amorphous InGaZnO4 of low density (4.75 g/cm³), O atom (neighbours Ga at 1.83 Å (which has 4 O), Zn at 2.00 Å (3 O), In at 2.09 Å (4 O); 2.55 Å from the defect) at interstitial H (charge 0; as H on metal; nearest metals In at 1.8 Å, Ga at 3.0 Å, Ga at 3.6 Å, Zn at 3.6 Å and Zn at 4.3 Å) | HSE06 on r2SCAN geometries (remark: a learned potential made the glass; the structure isn't a minimum in HSE06; this form is never the stable one in HSE06) | contact hyperfine parameter for O-17: -31.0 MHz | principal value of A(¹⁷O) with the smallest magnitude: 5.0 MHz | ¹⁷O hyperfine coupling A$_{yy}$ (intermediate-magnitude principal value): 6.0 MHz | principal ¹⁷O hyperfine coupling constant of largest magnitude: -103 MHz
amorphous indium-gallium oxide (1:5 In:Ga), O atom (neighbours Ga at 1.86 Å (which has 5 O), In at 2.14 Å (5 O); H at 0.994 Å; 0.99 Å from the defect) at interstitial H (charge 0; as a hydroxyl; nearest metals Ga at 2.1 Å, Ga at 2.4 Å, In at 2.7 Å, Ga at 2.7 Å and Ga at 3.3 Å) | HSE06 on r2SCAN geometries (remark: not checked against measurements; a learned potential made the glass; this form is never the stable one in HSE06) | contact hyperfine parameter for O-17: -86.0 MHz | principal value of A(¹⁷O) with the smallest magnitude: -73.0 MHz | ¹⁷O hyperfine coupling A$_{yy}$ (intermediate-magnitude principal value): -73.0 MHz | principal ¹⁷O hyperfine coupling constant of largest magnitude: -112 MHz
amorphous gallium-zinc oxide (1:1 Ga:Zn), O atom (neighbours Ga at 1.88 Å (which has 3 O), Ga at 1.91 Å (4 O), Zn at 2.11 Å (4 O); 2.83 Å from the defect) at an O vacancy holding one H (charge 0; as H on metal; the missing O was bonded to 1 Ga and 3 Zn; nearest metals Zn at 2.0 Å, Zn at 2.0 Å, Ga at 2.0 Å, Zn at 2.1 Å and Zn at 3.6 Å) | r²SCAN (remark: not checked against measurements; a learned potential made the glass; this form is never the stable one in HSE06) | contact hyperfine parameter for O-17: -99.0 MHz | principal value of A(¹⁷O) with the smallest magnitude: -81.0 MHz | ¹⁷O hyperfine coupling A$_{yy}$ (intermediate-magnitude principal value): -82.0 MHz | principal ¹⁷O hyperfine coupling constant of largest magnitude: -134 MHz
a-InGaZnO (In:Ga:Zn = 2:1:2), O atom (neighbours Ga at 1.84 Å (which has 4 O), In at 2.07 Å (4 O), In at 2.26 Å (7 O); 2.46 Å from the defect) at an O vacancy (charge +1; the missing O was bonded to 1 In, 1 Ga and 1 Zn; nearest metals Zn at 1.8 Å, In at 1.9 Å, Ga at 2.4 Å, Zn at 3.0 Å and In at 3.3 Å) | LAK on r2SCAN geometries (remark: not checked against measurements; a learned potential made the glass; this form is never the stable one in HSE06) | contact hyperfine parameter for O-17: -51.2 MHz | principal value of A(¹⁷O) with the smallest magnitude: -39.8 MHz | ¹⁷O hyperfine coupling A$_{yy}$ (intermediate-magnitude principal value): -39.9 MHz | principal ¹⁷O hyperfine coupling constant of largest magnitude: -74.0 MHz
amorphous In-Zn oxide (In:Zn = 1:2), O atom (neighbours Zn at 1.91 Å (which has 4 O), In at 2.20 Å (5 O), In at 2.21 Å (6 O), In at 2.26 Å (4 O); 1.77 Å from the defect) at an O vacancy (charge +1; the missing O was bonded to 1 In and 3 Zn; nearest metals Zn at 1.7 Å, In at 1.8 Å, Zn at 2.2 Å, Zn at 2.7 Å and In at 3.2 Å) | r²SCAN (remark: not checked against measurements; a learned potential made the glass; it may ionize in a larger cell; this form is never the stable one in HSE06) | contact hyperfine parameter for O-17: -94.0 MHz | principal value of A(¹⁷O) with the smallest magnitude: -86.0 MHz | ¹⁷O hyperfine coupling A$_{yy}$ (intermediate-magnitude principal value): -86.0 MHz | principal ¹⁷O hyperfine coupling constant of largest magnitude: -112 MHz
amorphous indium-gallium oxide (1:2 In:Ga), O atom (neighbours Ga at 1.93 Å (which has 6 O), Ga at 1.97 Å (5 O), Ga at 2.20 Å (4 O), In at 2.21 Å (6 O); 3.07 Å from the defect) at an O vacancy holding one H (charge 0; as H on metal; the missing O was bonded to 2 In and 1 Ga; nearest metals In at 1.8 Å, Ga at 1.9 Å, In at 2.4 Å, Ga at 3.2 Å and Ga at 3.3 Å) | LAK on r2SCAN geometries (remark: not checked against measurements; a learned potential made the glass; it may ionize in a larger cell; this form is never the stable one in HSE06) | contact hyperfine parameter for O-17: -50.9 MHz | principal value of A(¹⁷O) with the smallest magnitude: -41.6 MHz | ¹⁷O hyperfine coupling A$_{yy}$ (intermediate-magnitude principal value): -41.7 MHz | principal ¹⁷O hyperfine coupling constant of largest magnitude: -69.4 MHz
amorphous In-Zn oxide (In:Zn = 2:1), O atom (neighbours Zn at 1.93 Å (which has 4 O), Zn at 2.01 Å (4 O), In at 2.19 Å (6 O), In at 2.34 Å (6 O); 2.45 Å from the defect) at interstitial H (charge 0; as H on metal; nearest metals Zn at 1.7 Å, Zn at 2.4 Å, In at 2.8 Å, In at 3.1 Å and Zn at 3.2 Å) | HSE06 on r2SCAN geometries (remark: a learned potential made the glass; the structure isn't a minimum in HSE06; this form is never the stable one in HSE06) | contact hyperfine parameter for O-17: -35.7 MHz | principal value of A(¹⁷O) with the smallest magnitude: -22.5 MHz | ¹⁷O hyperfine coupling A$_{yy}$ (intermediate-magnitude principal value): -22.8 MHz | principal ¹⁷O hyperfine coupling constant of largest magnitude: -61.7 MHz
a-InGaZnO (In:Ga:Zn = 2:1:3), O atom (neighbours Zn at 1.93 Å (which has 5 O), In at 2.03 Å (4 O), In at 2.08 Å (5 O); 3.21 Å from the defect) at an O vacancy (charge +1; the missing O was bonded to 1 In and 2 Zn; nearest metals Zn at 1.5 Å, In at 2.0 Å, Zn at 2.6 Å, Zn at 3.3 Å and Zn at 3.4 Å) | LAK on r2SCAN geometries (remark: not checked against measurements; a learned potential made the glass; it may ionize in a larger cell; this form is never the stable one in HSE06) | contact hyperfine parameter for O-17: -53.0 MHz | principal value of A(¹⁷O) with the smallest magnitude: -40.9 MHz | ¹⁷O hyperfine coupling A$_{yy}$ (intermediate-magnitude principal value): -41.0 MHz | principal ¹⁷O hyperfine coupling constant of largest magnitude: -77.1 MHz
amorphous Ga2O3, O atom (neighbours Ga at 1.85 Å (which has 4 O), Ga at 1.89 Å (3 O), Ga at 2.02 Å (5 O); 3.1 Å from the defect) at an O vacancy (charge +1; the missing O was bonded to 3 Ga; nearest metals Ga at 1.9 Å, Ga at 2.0 Å, Ga at 2.2 Å, Ga at 3.1 Å and Ga at 3.3 Å) | r²SCAN (remark: not checked against measurements; a learned potential made the glass; this form is never the stable one in HSE06) | contact hyperfine parameter for O-17: -58.8 MHz | principal value of A(¹⁷O) with the smallest magnitude: -49.4 MHz | ¹⁷O hyperfine coupling A$_{yy}$ (intermediate-magnitude principal value): -49.6 MHz | principal ¹⁷O hyperfine coupling constant of largest magnitude: -77.4 MHz
amorphous Ga-Zn oxide (Ga:Zn = 5:1), O atom (neighbours Ga at 1.90 Å (which has 4 O), Ga at 1.92 Å (4 O), Zn at 2.01 Å (4 O); 2.64 Å from the defect) at an O vacancy (charge +1; the missing O was bonded to 3 Ga; nearest metals Ga at 1.7 Å, Ga at 1.7 Å, Ga at 1.9 Å, Ga at 3.2 Å and Zn at 3.3 Å) | r²SCAN (remark: not checked against measurements; a learned potential made the glass; this form is never the stable one in HSE06) | contact hyperfine parameter for O-17: -184 MHz | principal value of A(¹⁷O) with the smallest magnitude: -168 MHz | ¹⁷O hyperfine coupling A$_{yy}$ (intermediate-magnitude principal value): -168 MHz | principal ¹⁷O hyperfine coupling constant of largest magnitude: -216 MHz
a-InGaZnO (In:Ga:Zn = 1:2:1), O atom (neighbours Ga at 1.85 Å (which has 3 O), Ga at 1.86 Å (4 O), Zn at 1.99 Å (4 O); 2.88 Å from the defect) at an O vacancy (charge +1; the missing O was bonded to 1 In, 2 Ga and 1 Zn; nearest metals Ga at 1.8 Å, In at 2.4 Å, Ga at 2.4 Å, Zn at 2.4 Å and Ga at 3.5 Å) | r²SCAN (remark: not checked against measurements; a learned potential made the glass; this form is never the stable one in HSE06) | contact hyperfine parameter for O-17: -48.6 MHz | principal value of A(¹⁷O) with the smallest magnitude: -35.4 MHz | ¹⁷O hyperfine coupling A$_{yy}$ (intermediate-magnitude principal value): -35.5 MHz | principal ¹⁷O hyperfine coupling constant of largest magnitude: -75.0 MHz
a-InGaZnO (In:Ga:Zn = 2:3:1), O atom (neighbours Ga at 1.86 Å (which has 4 O), Ga at 1.87 Å (4 O), Ga at 1.88 Å (3 O); 3.61 Å from the defect) at an O vacancy holding one H (charge 0; as H on metal; the missing O was bonded to 1 In, 1 Ga and 1 Zn; nearest metals In at 1.9 Å, Zn at 2.1 Å, Ga at 2.3 Å, In at 3.3 Å and In at 3.4 Å) | HSE06 on r2SCAN geometries (remark: not checked against measurements; a learned potential made the glass; it may ionize in a larger cell; this form is never the stable one in HSE06) | contact hyperfine parameter for O-17: -53.7 MHz | principal value of A(¹⁷O) with the smallest magnitude: -45.5 MHz | ¹⁷O hyperfine coupling A$_{yy}$ (intermediate-magnitude principal value): -46.0 MHz | principal ¹⁷O hyperfine coupling constant of largest magnitude: -69.6 MHz
amorphous Ga-Zn oxide (Ga:Zn = 2:1), O atom (neighbours Ga at 1.80 Å (which has 4 O), Zn at 1.90 Å (4 O), Ga at 1.98 Å (5 O); 2.53 Å from the defect) at an O vacancy (charge +1; the missing O was bonded to 3 Ga; nearest metals Ga at 1.5 Å, Ga at 2.0 Å, Ga at 2.9 Å, Zn at 3.4 Å and Ga at 3.5 Å) | r²SCAN (remark: not checked against measurements; a learned potential made the glass; this form is never the stable one in HSE06) | contact hyperfine parameter for O-17: -26.6 MHz | principal value of A(¹⁷O) with the smallest magnitude: -18.3 MHz | ¹⁷O hyperfine coupling A$_{yy}$ (intermediate-magnitude principal value): -18.5 MHz | principal ¹⁷O hyperfine coupling constant of largest magnitude: -43.1 MHz
a-InGaZnO (In:Ga:Zn = 1:1:4), O atom (neighbours Zn at 1.91 Å (which has 4 O), Zn at 1.96 Å (4 O), In at 2.05 Å (3 O); 3.22 Å from the defect) at an O vacancy (charge +1; the missing O was bonded to 1 In and 2 Zn; nearest metals Zn at 1.8 Å, In at 1.9 Å, Zn at 1.9 Å, Zn at 2.9 Å and In at 3.0 Å) | HSE06 on r2SCAN geometries (remark: not checked against measurements; a learned potential made the glass; this form is never the stable one in HSE06) | contact hyperfine parameter for O-17: -21.7 MHz | principal value of A(¹⁷O) with the smallest magnitude: -4.7 MHz | ¹⁷O hyperfine coupling A$_{yy}$ (intermediate-magnitude principal value): -5.2 MHz | principal ¹⁷O hyperfine coupling constant of largest magnitude: -55.0 MHz
a-InGaZnO (In:Ga:Zn = 1:3:6), O atom (neighbours Zn at 1.86 Å (which has 4 O), Zn at 1.89 Å (3 O), Zn at 1.90 Å (4 O); 2.72 Å from the defect) at an O vacancy holding one H (charge 0; as H on metal; the missing O was bonded to 4 Zn; nearest metals Zn at 2.0 Å, Zn at 2.0 Å, Zn at 2.0 Å, Zn at 2.2 Å and Zn at 3.2 Å) | r²SCAN (remark: not checked against measurements; a learned potential made the glass; it may ionize in a larger cell; this form is never the stable one in HSE06) | contact hyperfine parameter for O-17: -35.9 MHz | principal value of A(¹⁷O) with the smallest magnitude: -26.8 MHz | ¹⁷O hyperfine coupling A$_{yy}$ (intermediate-magnitude principal value): -27.3 MHz | principal ¹⁷O hyperfine coupling constant of largest magnitude: -53.5 MHz
amorphous In-Ga-Zn oxide (In:Ga:Zn = 3:1:1), O atom (neighbours In at 2.09 Å (which has 5 O), In at 2.19 Å (6 O), In at 2.27 Å (5 O), In at 2.27 Å (5 O); 2.54 Å from the defect) at an O vacancy (charge +1; the missing O was bonded to 3 In and 1 Zn; nearest metals In at 2.1 Å, In at 2.3 Å, Zn at 2.6 Å, In at 2.7 Å and Zn at 2.9 Å) | HSE06 on r2SCAN geometries (remark: not checked against measurements; a learned potential made the glass; it may ionize in a larger cell; this form is never the stable one in HSE06) | contact hyperfine parameter for O-17: -62.0 MHz | principal value of A(¹⁷O) with the smallest magnitude: -57.0 MHz | ¹⁷O hyperfine coupling A$_{yy}$ (intermediate-magnitude principal value): -58.0 MHz | principal ¹⁷O hyperfine coupling constant of largest magnitude: -71.0 MHz
amorphous gallium-zinc oxide (1:2 Ga:Zn), O atom (neighbours Zn at 1.90 Å (which has 3 O), Zn at 1.97 Å (4 O), Ga at 2.07 Å (4 O), Zn at 2.11 Å (4 O); 2.58 Å from the defect) at an O vacancy (charge +1; the missing O was bonded to 1 Ga and 3 Zn; nearest metals Ga at 2.0 Å, Zn at 2.1 Å, Zn at 2.3 Å, Zn at 2.4 Å and Zn at 3.5 Å) | r²SCAN (remark: not checked against measurements; a learned potential made the glass; this form is never the stable one in HSE06) | contact hyperfine parameter for O-17: -95.0 MHz | principal value of A(¹⁷O) with the smallest magnitude: -86.0 MHz | ¹⁷O hyperfine coupling A$_{yy}$ (intermediate-magnitude principal value): -86.0 MHz | principal ¹⁷O hyperfine coupling constant of largest magnitude: -114 MHz
amorphous In-Ga oxide (In:Ga = 1:1), O atom (neighbours Ga at 1.98 Å (which has 5 O), In at 2.11 Å (5 O), In at 2.31 Å (5 O), In at 2.33 Å (4 O); 2.78 Å from the defect) at an O vacancy (charge +1; the missing O was bonded to 2 In and 1 Ga; nearest metals In at 2.0 Å, In at 3.0 Å, Ga at 3.1 Å, Ga at 3.2 Å and Ga at 3.3 Å) | LAK on r2SCAN geometries (remark: not checked against measurements; a learned potential made the glass; this form is never the stable one in HSE06) | contact hyperfine parameter for O-17: -74.7 MHz | principal value of A(¹⁷O) with the smallest magnitude: -64.4 MHz | ¹⁷O hyperfine coupling A$_{yy}$ (intermediate-magnitude principal value): -64.7 MHz | principal ¹⁷O hyperfine coupling constant of largest magnitude: -95.2 MHz
a-InGaZnO (In:Ga:Zn = 2:1:1), O atom (neighbours Ga at 1.89 Å (which has 4 O), Zn at 1.90 Å (3 O), Ga at 1.93 Å (4 O); 2.42 Å from the defect) at an O vacancy (charge +1; the missing O was bonded to 1 In, 2 Ga and 1 Zn; nearest metals Ga at 1.8 Å, Ga at 1.9 Å, In at 2.2 Å, Zn at 2.2 Å and In at 3.7 Å) | HSE06 on r2SCAN geometries (remark: not checked against measurements; a learned potential made the glass; this form is never the stable one in HSE06) | contact hyperfine parameter for O-17: -61.4 MHz | principal value of A(¹⁷O) with the smallest magnitude: -53.0 MHz | ¹⁷O hyperfine coupling A$_{yy}$ (intermediate-magnitude principal value): -53.2 MHz | principal ¹⁷O hyperfine coupling constant of largest magnitude: -77.9 MHz
amorphous In-Zn oxide (In:Zn = 1:1), O atom (neighbours Zn at 2.00 Å (which has 5 O), In at 2.21 Å (6 O), In at 2.24 Å (6 O), Zn at 2.36 Å (6 O); 2.41 Å from the defect) at interstitial H (charge 0; as H on metal; nearest metals Zn at 1.7 Å, In at 2.1 Å, In at 2.4 Å, In at 3.0 Å and In at 3.3 Å) | LAK on r2SCAN geometries (remark: a learned potential made the glass; the structure isn't a minimum in HSE06; this form is never the stable one in HSE06) | contact hyperfine parameter for O-17: -38.5 MHz | principal value of A(¹⁷O) with the smallest magnitude: -13.0 MHz | ¹⁷O hyperfine coupling A$_{yy}$ (intermediate-magnitude principal value): -13.5 MHz | principal ¹⁷O hyperfine coupling constant of largest magnitude: -88.9 MHz
amorphous gallium-zinc oxide (1:5 Ga:Zn), O atom (neighbours Zn at 1.82 Å (which has 3 O), Zn at 1.94 Å (4 O), Zn at 1.94 Å (4 O); 3.07 Å from the defect) at an O vacancy holding one H (charge 0; as H on metal; the missing O was bonded to 1 Ga and 3 Zn; nearest metals Ga at 1.7 Å, Zn at 2.1 Å, Zn at 2.1 Å, Zn at 2.5 Å and Ga at 3.2 Å) | HSE06 on r2SCAN geometries (remark: not checked against measurements; a learned potential made the glass; this form is never the stable one in HSE06) | contact hyperfine parameter for O-17: -32.5 MHz | principal value of A(¹⁷O) with the smallest magnitude: -23.4 MHz | ¹⁷O hyperfine coupling A$_{yy}$ (intermediate-magnitude principal value): -23.5 MHz | principal ¹⁷O hyperfine coupling constant of largest magnitude: -50.5 MHz
amorphous In-Ga-Zn oxide (In:Ga:Zn = 4:1:1), O atom (neighbours Zn at 2.05 Å (which has 4 O), Zn at 2.08 Å (4 O), In at 2.17 Å (3 O), In at 2.22 Å (6 O); 3.12 Å from the defect) at an O vacancy (charge +1; the missing O was bonded to 2 In and 1 Ga; nearest metals In at 1.5 Å, Ga at 2.6 Å, In at 2.7 Å, Zn at 3.2 Å and In at 4.7 Å) | r²SCAN (remark: not checked against measurements; a learned potential made the glass; this form is never the stable one in HSE06) | contact hyperfine parameter for O-17: -47.8 MHz | principal value of A(¹⁷O) with the smallest magnitude: -35.9 MHz | ¹⁷O hyperfine coupling A$_{yy}$ (intermediate-magnitude principal value): -36.4 MHz | principal ¹⁷O hyperfine coupling constant of largest magnitude: -71.2 MHz
a-InGaZnO (In:Ga:Zn = 1:3:2), O atom (neighbours Ga at 1.84 Å (which has 4 O), Ga at 1.87 Å (3 O), Zn at 2.00 Å (4 O); 2.95 Å from the defect) at an O vacancy (charge +1; the missing O was bonded to 2 Ga and 2 Zn; nearest metals Zn at 1.4 Å, Ga at 1.8 Å, Zn at 2.3 Å, Ga at 2.3 Å and Ga at 3.4 Å) | LAK on r2SCAN geometries (remark: not checked against measurements; a learned potential made the glass; this form is never the stable one in HSE06) | contact hyperfine parameter for O-17: -48.2 MHz | principal value of A(¹⁷O) with the smallest magnitude: -37.7 MHz | ¹⁷O hyperfine coupling A$_{yy}$ (intermediate-magnitude principal value): -37.8 MHz | principal ¹⁷O hyperfine coupling constant of largest magnitude: -69.2 MHz